First-principles data

HISS predicts that the (11-20) surface of HgZn2S3 [P3m1] (9.7 Å film) has a calculated band gap of 2.89 eV.